With GGA-PBE, we obtain for GaAl$_2$Sb$_3$ (P$\bar{3}$m1, #164) a mass per unit volume of 5.606 g/cc, a nearest-neighbor distance averaged over all atoms of 2.878 Å, a unit cell dimension a of 4.089 Å, a cell length c of 20.01 Å and a ⟨d$_{NN}$⟩ (Sb site, 6-fold coordination) of 2.890 Å.
With GGA-PBE, we obtain for Pt$_5$NiGe$_2$Si (Pm, #6) a mass per unit volume of 14.85 g/cc, a nearest-neighbor distance averaged over all atoms of 2.442 Å, a unit cell dimension a of 6.519 Å, a b-axis length of 3.572 Å, a cell length c of 6.621 Å and an angle between the a and c axes of the conventional cell of 118.9 deg.
Calculations on RuPtGeSi (P2$_1$, #4) with r²SCAN yield a mass per unit volume of 11.73 g/cc, a nearest-neighbor distance averaged over all atoms of 2.514 Å, a unit cell dimension a of 4.829 Å, a b-axis length of 4.798 Å, a cell length c of 4.849 Å and an angle between the a and c axes of the conventional cell of 91.03 deg.
When ScPt3 (Pm-3m) is measured, a = 3.958 Å (ordered Cu3Au type). With GGA-PBE, we obtain for L12 ScPt3 (Pm-3m) a mass per unit volume of 16.28 g/cc, a nearest-neighbor distance averaged over all atoms of 2.832 Å, a unit cell dimension a of 4.006 Å and a ⟨d$_{NN}$⟩ (Sc site, 12-fold coordination) of 2.832 Å.